DFT results

At the B2GP-PLYP-D3(BJ)//ωB97X-D3(BJ) level, the gas-phase dissociative electron attachment e⁻ + SeH(SMe) → Se(SMe) + H⁻ (remark: not checked against measurements) shows a thermochemical reaction threshold ΔE(0 K) of 2.15 eV.

At the r2SCAN-D4//ωB97X-D3(BJ) level, the gas-phase dissociative electron attachment e⁻ + MoO2(Me-amd)2 → MoO(Me-amd)2 + O⁻ (Me-amd: N,N'-dimethylacetamidinato) (remark: not checked against measurements) shows a thermochemical reaction threshold ΔE(0 K) of 4.04 eV.

According to r2SCAN-D4//ωB97X-D3(BJ), the gas-phase reaction e + ZrF3(OH) → OH⁺ + ZrF3 + 2e (remark: not checked against measurements) has a thermochemical reaction threshold ΔE(0 K) of 18.41 eV.

At the B2GP-PLYP-D3(BJ)//ωB97X-D3(BJ) level, the gas-phase ion-pair formation e⁻ + V(NEtMe)3 → V(NEtMe)2⁻ + NEtMe⁺ (rearranged) + e⁻ (remark: not checked against measurements) shows a thermochemical reaction threshold ΔE(0 K) of 8.14 eV.

At the ωB97M-V//ωB97X-D3(BJ) level, the gas-phase dissociative ionization e⁻ + RhCp(CO)(py) → Rh(CO)(py) + Cp⁺ + 2 e⁻ (py: pyridine) (remark: not checked against measurements) shows a thermochemical reaction threshold ΔE(0 K) of 11.29 eV.

At the ωB97M-V//ωB97X-D3(BJ) level, the gas-phase dissociative ionization e⁻ + SnMe2(OMe) → SnMe(OMe) + CH3⁺ + 2 e⁻ (remark: not checked against measurements) shows a thermochemical reaction threshold ΔE(0 K) of 10.99 eV.

According to PBE0-D3(BJ)//ωB97X-D3(BJ), the gas-phase ion-pair formation e⁻ + Ru(dmbd) → Ru⁻ + dmbd⁺ + e⁻ (dmbd: 2,3-dimethylbutadiene) (remark: not checked against measurements; an atom's spin-orbit lowering may be too small) has a thermochemical reaction threshold ΔE(0 K) of 9.82 eV.

At the PBE0-D3(BJ)//ωB97X-D3(BJ) level, the gas-phase dissociative ionization e⁻ + Ge(O)Me → GeO⁺ + CH3 + 2 e⁻ (remark: not checked against measurements) shows a thermochemical reaction threshold ΔE(0 K) of 11.39 eV.

At the B2GP-PLYP-D3(BJ)//ωB97X-D3(BJ) level, the GeH2(NH2) + H⁻ channel of DEA to gaseous GeH3(NH2) (remark: not checked against measurements) shows a thermochemical reaction threshold ΔE(0 K) of 2.86 eV.

At the ωB97M-V//ωB97X-D3(BJ) level, the gas-phase ion-pair formation e⁻ + EtSH → C2H5⁺ + SH⁻ + e⁻ (parent molecule: ethanethiol) (remark: not checked against measurements) shows a thermochemical reaction threshold ΔE(0 K) of 8.86 eV.

According to B2GP-PLYP-D3(BJ)//ωB97X-D3(BJ), the gas-phase dissociative electron attachment e⁻ + Ti(CF3)(OMe)3 → Ti(OMe)3⁻ + CF3 (remark: not checked against measurements) has a thermochemical reaction threshold ΔE(0 K) of 2.74 eV.

According to ωB97M-V//ωB97X-D3(BJ), gas-phase TiCl3⁺ production via e⁻ + Ti(SiH3)Cl3 → TiCl3⁺ + SiH3 + 2e⁻ (remark: not checked against measurements) has a thermochemical reaction threshold ΔE(0 K) of 10.77 eV.

According to CCSD(T)//ωB97X-D3(BJ), the gas-phase dissociative ionization e⁻ + SnH3(tBu) → SnH3⁺ + tBu + 2 e⁻ (remark: not checked against measurements) has a thermochemical reaction threshold ΔE(0 K) of 10.22 eV.

According to r2SCAN-D4//ωB97X-D3(BJ), the gas-phase dissociative ionization e⁻ + TaCl3(OiPr) → TaCl3 + OiPr⁺ (rearranged) + 2 e⁻ (remark: not checked against measurements; a ground state's spin is unsure) has a thermochemical reaction threshold ΔE(0 K) of 10.25 eV.

According to r2SCAN-D4//ωB97X-D3(BJ), the gas-phase dissociative electron attachment e⁻ + ZnMe(CH2Ph) → ZnMe⁻ + CH2Ph (remark: not checked against measurements) has a thermochemical reaction threshold ΔE(0 K) of 1.66 eV.

According to r2SCAN-D4//ωB97X-D3(BJ), gas-phase WO⁺ production via e⁻ + WO(NH2) → WO⁺ + NH2 + 2e⁻ (remark: not checked against measurements) has a thermochemical reaction threshold ΔE(0 K) of 11.84 eV.

According to CCSD(T)//ωB97X-D3(BJ), the gas-phase ion-pair formation e⁻ + AlH3(SMe2) → AlH3⁻ + Me2S⁺ + e⁻ (remark: not checked against measurements) has a thermochemical reaction threshold ΔE(0 K) of 9.16 eV.

According to ωB97M-V//ωB97X-D3(BJ), the gas-phase dissociative electron attachment e⁻ + BaMe2 → BaMe⁻ + CH3 (remark: not checked against measurements) has a thermochemical reaction threshold ΔE(0 K) of 1.35 eV.

At the B2GP-PLYP-D3(BJ)//ωB97X-D3(BJ) level, the gas-phase reaction e + Ti(NH2) → Ti⁺ + NH2 + 2e (remark: not checked against measurements) shows a thermochemical reaction threshold ΔE(0 K) of 10.05 eV.

According to r2SCAN-D4//ωB97X-D3(BJ), CoCl(NH3)⁻ formation by electron attachment to gas-phase CoCl2(NH3) with loss of a neutral chlorine atom (remark: not checked against measurements; a ground state's spin is unsure) has a thermochemical reaction threshold ΔE(0 K) of 3.24 eV.

According to ωB97M-V//ωB97X-D3(BJ), the gas-phase dissociative electron attachment e⁻ + SnMe(NMe2) → SnMe⁻ + NMe2 (remark: not checked against measurements) has a thermochemical reaction threshold ΔE(0 K) of 1.85 eV.

According to PBE0-D3(BJ)//ωB97X-D3(BJ), the gas-phase dissociative electron attachment e⁻ + W(tBu)Cl5 → WCl5⁻ + tBu (remark: not checked against measurements) has a thermochemical reaction threshold ΔE(0 K) of -2.80 eV.

At the r2SCAN-D4//ωB97X-D3(BJ) level, the gas-phase reaction e + MoCl2(NH2) → NH2⁺ + MoCl2 + 2e (remark: not checked against measurements) shows a thermochemical reaction threshold ΔE(0 K) of 14.66 eV.

At the r2SCAN-D4//ωB97X-D3(BJ) level, the gas-phase dissociative ionization e⁻ + AlMe2(tBu) → AlMe(tBu)⁺ + CH3 + 2 e⁻ (remark: not checked against measurements) shows a thermochemical reaction threshold ΔE(0 K) of 9.34 eV.